[PBE] MgCdHg2S4 [Pmm2]: hole eff. mass (directional harmonic avg.) = 0.267 mₑ
[PBE] rhombohedral KLaO2 [R-3m], under biaxial strain of +2.4% in the (10-10) plane (remark: doubtful): hole eff. mass (directional harmonic avg.) = 1.436 mₑ
[PW91] tetragonal CaSnZr2O6 [P4/mmm] (remark: doubtful): hole eff. mass (directional harmonic avg.) = 1.562 mₑ
[vdW-DF] tetragonal PbZrN2 [P4/nmm]: hole eff. mass (directional harmonic avg.) = 0.281 mₑ
[PBEsol] Hf4CoIr3Sb4 [P-43m], -1.5% uniaxial strain along [111]: hole eff. mass (directional harmonic avg.) = 0.341 mₑ, strain-induced change in total energy = 3.015 meV atom⁻¹, axial stress under uniaxial loading (tensile positive) = -3.217 GPa
[r2SCAN] LiTaO3 [Pnma] (remark: doubtful): hole eff. mass (directional harmonic avg.) = 2.749 mₑ
[mBJ] CuPt-ordered InGaP2 [R3m], +0.75% biaxial strain in the (0001) plane: hole eff. mass (directional harmonic avg.) = 0.263 mₑ
[PBE+D3] AlBNAs [P-6m2] (remark: doubtful): hole eff. mass (directional harmonic avg.) = 1.042 mₑ
[GFN1-xTB (tight binding)] orthorhombic HfTi3O8 [C222], -1.2% axial strain in the [010] direction (remark: doubtful): hole eff. mass (directional harmonic avg.) = 3.567 mₑ
[GFN1-xTB (tight binding)] hexagonal MoSeS (molybdenum sulfoselenide) [P-6m2], under biaxial strain of +0.75% in the (0001) plane (remark: doubtful: it relaxed to a cell whose proportions differ from the given one's by over 8%): hole eff. mass (directional harmonic avg.) = 1.161 mₑ, strain-induced change in total energy = 1.128 meV atom⁻¹, mean in-plane stress (negative in compression) = 1.242 GPa
[LDA] orthorhombic Cd3SSe2 [Imm2]: hole eff. mass (directional harmonic avg.) = 0.139 mₑ
[PBEsol] orthorhombic YScInN3 [Imm2] (remark: doubtful): hole eff. mass (directional harmonic avg.) = 0.616 mₑ